Cu3ScIn2O6 (C2/m, monoclinic); r2SCAN; G_VRH: 39.06 GPa; modulus of elasticity (Hill average): 107.3 GPa; frequency of the highest optical mode at Γ in the computed cell: 675.9 cm⁻¹; ΔH_mix relative to CuInO2 (R-3m) and CuScO2 (R-3m): 19.02 meV per atom; isotropic Poisson ratio (VRH): 0.374; longitudinal wave velocity of the polycrystalline aggregate: 5.798 km/s
InAlSe3 (C2/m, monoclinic), at 3 GPa; SevenNet-l3i5+D3(BJ) (machine-learned potential) (remark: without LO-TO splitting); highest phonon wavenumber at q = 0 (without LO–TO splitting): 406 cm⁻¹
WAlO4 (Cmmm, orthorhombic), under biaxial strain of +2.4% in the (010) plane; HSE06; lowest zone-center optical phonon frequency (negative if imaginary): 114.0 cm⁻¹
beta-magnesium chloride; r²SCAN+D3(BJ) (remark: doubtful: two programs disagree under rev-vdW-DF2); c-axis phonon thermal conductivity κph at T = 300 K: 1.673 W/mK
Mn2B2Si (Cmmm, orthorhombic), under biaxial strain of -2.4% in the (001) plane; r2SCAN (remark: without LO-TO splitting); highest phonon wavenumber at q = 0 (without LO–TO splitting): 1031 cm⁻¹
BaPdNiSi (R3m, rhombohedral), at the lattice parameters of BaPdNiGa; LDA; DOS within ~0.2 eV of EF: 0.679 states/eV per atom; Fermi velocity averaged over the Fermi surface: 4.587 10⁵ m/s
InGaBSb3 (Cc, monoclinic); PBEsol; calculated E_gap: 0.34 eV
Hg3ZnSTe3 (R3m, rhombohedral); TPSS (remark: doubtful: the gap is so narrow that the bands may be crossed or inverted); calculated minimum direct band gap: 0.099 eV
AgCuCdSnSe4 (I-4); HSE06; directionally averaged hole effective mass (harmonic mean): 0.207 m0
RbAsCl3F (P1, triclinic), under biaxial strain of -4.5% in the (001) plane; PBEsol (remark: doubtful); volume: 28.7 Å³ per atom
Ag4Pt2GaSi (P-6m2, hexagonal); r2SCAN; DOS within ~0.2 eV of EF: 0.425 states/eV per atom
monoclinic scandium oxide, +1.5% uniaxial strain parallel to [001]; PBEsol; E_strained − E_unstrained: 2.308 meV per atom; uniaxial tensile stress (negative in compression): 4.471 GPa